DFT results

Q: What does DFT (PBEsol) give for SnMg7 (space group I4/mmm, no. 139)?
A: The N(E) within ~0.2 eV of E_F is 0.367 states/eV per atom, the VRH shear modulus G is 23.08 GPa, the isotropic Young's modulus in the Voigt–Reuss–Hill (VRH) scheme is 58.22 GPa, the C11 is 70.68 GPa, the C12 is 26.90 GPa and the C13 is 24.11 GPa.

Task: estimate the r²SCAN+SOC result for a lead-on-aluminum substitution (Pb(Al)) (site 2 of 2) in Al4Zr8CN3 (space group P-3m1, no. 164) (substitution level 1/12) (remark: doubtful: it includes the strain energy of another functional's geometry).
Answer: energy of substitution 0.3 eV

Q: What does HSE06 hybrid DFT give for Cu3Ag7(110) surface (space group P4/mmm, no. 123) (8.1 Å thick film)?
A: The N(E) within ~0.2 eV of E_F is 0.258 states/eV per atom.

Q: What does HSE06 hybrid DFT give for a bromine-on-sulfur substitution (Br(S)) in Y4PSe2S (space group P2/m, no. 10) (substitution level 1/4)?
A: The N(E) within ~0.4 eV of E_F is 0.328 states/eV per atom.

Task: estimate the DFT (PBEsol) result for RuZrSb(110) surface (space group F-43m, no. 216) (19.9 Å thick film).
Answer: γ_surf 1.6 J m-2

Q: What does PET-OMat-S (machine-learned potential) give for AlY3(111) surface (space group Pm-3m, no. 221) (8.2 Å thick film)?
A: The γ_surf is 0.9 J m-2.

Q: What does DFT-LDA give for Pb2CaTe3(11-20) surface (space group P-3m1, no. 164) (11.3 Å thick film)?
A: The valence band maximum below the vacuum level is 4.8 eV.

Task: estimate the r2SCAN meta-GGA result for an indium-on-vanadium substitution (In(V)) (10-fold site) in V3SrO7 (space group Pmmn, no. 59) (substitution level 1/12).
Answer: net μ_spin per cell 10 μ_B and maximum spin magnetic moment on a single atom 0.776 μ_B